Si3N4/GaN structure with polar interfaces, Si atom (bonded to 4 N at 1.71 to 1.77 Å; 5.1 Å into the amorphous Si3N4 from the interface at the N face (000-1) of GaN) in a stack by HSE06 ΔSCF (remark: atoms' shifts narrowly missed their lab check; one small model of the interface; the frozen core made Si's shifts 12% too large in test molecules) -> Si 2p BE shift (reference: mean peak position inside the amorphous Si3N4 film) 0.03 eV